Simulation summary

ωB97X-D3(BJ) predicts that gaseous Ti(CH3CH(CH3)O)Cl3 has a net dipole moment of 4.30 D. rev-vdW-DF2 predicts that gaseous Zr(C14H25N2)2(NEt2)2 (C14H25N2 has SMILES CC(=NC1CCCCC1)[N-]C1CCCCC1) (from the crystal with space group P21/c, 4 formula units per primitive cell) has a permanent electric dipole moment (μ) of 1.62 D and an average Zr-N bond distance of 2.236 Å. scalar-relativistic r2SCAN gives an isolated pair of neutral S and Ru atoms (lowest electronic state found, positive if the Ru end is positive) a dipole moment at R = 0.6 Å of 3.95 D, a dipole moment at R = 0.7 Å of 4.86 D, a dipole moment at R = 0.8 Å of 1.65 D, a dipole moment at R = 0.9 Å of 3.19 D, a dipole moment at R = 1 Å of 2.50 D and a dipole moment at R = 1.1 Å of 1.87 D. PBE0-D3(BJ) predicts that gaseous GaCl(OH)2 has a permanent electric dipole moment of 1.11 D, an E(HOMO) of -9.32 eV, a calculated ε_LUMO − ε_HOMO of 7.80 eV, a zero-point energy (ZPE) of 75.7 kJ/mol, a standard absolute molar entropy, 298 K of 324 J/(mol K) and a harmonic IR peak position of the most intense band of 365 cm⁻¹. PBE0-D3(BJ) gives gaseous Si(OMe)3(OCH2CF3) a permanent electric dipole moment of 2.37 D, an E(HOMO) of -8.39 eV, a calculated ε_LUMO − ε_HOMO of 8.18 eV, a zero-point energy (ZPE) of 467.1 kJ/mol, a standard absolute molar entropy, 298 K of 550 J/(mol K) and a harmonic IR peak position of the most intense band of 1153 cm⁻¹. ωB97X-D3(BJ) gives gaseous RhH(Me-amd)(NH2)(CO)2 (Me-amd: N,N'-dimethylacetamidinate) (remark: a species has a lower, rearranged form) a net dipole moment of 1.58 D. PBE0-D3(BJ) gives gaseous Al(CH3)F2 a molecular dipole of 2.30 D, a HOMO energy (E_HOMO) of -9.34 eV, a calculated HOMO–LUMO separation of 8.42 eV, a zero-point energy (ZPE) of 106.7 kJ/mol and a S⦵ at 298 K of 315 J/(mol K). ωB97M-V without VV10//ωB97X-D3(BJ) predicts that gaseous InCl2(dmae) (name: dichloro(2-dimethylaminoethoxo)indium) has a net dipole moment of 6.52 D.